Computed values

Q: What does r2SCAN+rVV10 give for BaHg2Br6 (C2/c)?
A: The nearest neighbours (Hg–Br) is 2.50 Å and the nearest neighbours (Ba–Br) is 3.27 Å.

Task: estimate the DFT-r2SCAN result for Al2 Au1 La2 (C2/m).
Answer: nearest neighbours (Au–Al) 2.68 Å, nearest neighbours (La–Au) 3.23 Å and nearest neighbours (La–Al) 3.24 Å

Q: What does r2SCAN+rVV10 give for dilithium polonide (Fm-3m)?
A: The nearest neighbours (Li–Po) is 2.89 Å.

Task: estimate the DFT-r2SCAN result for Ag1 Mn1 Se2 (R3m).
Answer: nearest neighbours (Ag–Se) 2.52 Å and nearest neighbours (Mn–Se) 2.56 Å

Q: What does DFT-r2SCAN give for Ba3 F2 O5 Tm2 (I4/mmm)?
A: The nearest neighbours (Tm–O) is 2.11 Å, the nearest neighbours (Tm–F) is 2.42 Å and the nearest neighbours (Ba–O) is 2.68 Å.

Task: estimate the r2SCAN+rVV10 result for Ag2 Au1 P1 Se4 (I-4).
Answer: nearest neighbours (P–Se) 2.25 Å, nearest neighbours (Au–Se) 2.57 Å and nearest neighbours (Ag–Se) 2.61 Å

Task: estimate the DFT-r2SCAN result for Al1 Au3 Cu4 (Immm).
Answer: nearest neighbours (Cu–Cu) 2.53 Å, nearest neighbours (Cu–Au) 2.64 Å and nearest neighbours (Au–Al) 2.69 Å

Task: estimate the r2SCAN+rVV10 result for Mo1 S4 Te2 W2 (P3m1).
Answer: nearest neighbours (W–S) 2.43 Å and nearest neighbours (Mo–Te) 2.68 Å

Task: estimate the DFT-r2SCAN result for Mn2 Pt9 Zn1 (P4/mmm).
Answer: nearest neighbours (Mn–Pt) 2.75 Å, nearest neighbours (Pt–Pt) 2.75 Å and nearest neighbours (Pt–Zn) 2.75 Å

Task: estimate the DFT-r2SCAN result for Ni2AuIn2 (P4/mbm).
Answer: nearest neighbours (Ni–Ni) 2.54 Å, nearest neighbours (Ni–In) 2.60 Å and nearest neighbours (Ni–Au) 2.70 Å

Task: estimate the r2SCAN+U result for Np1 O4 Pa1 (R-3m).
Answer: nearest neighbours (Pa–O) 2.19 Å and nearest neighbours (Np–O) 2.45 Å

Q: What does DFT-r2SCAN give for Cu1 Nb2 Si2 (C2/m)?
A: The nearest neighbours (Cu–Si) is 2.25 Å and the nearest neighbours (Nb–Si) is 2.62 Å.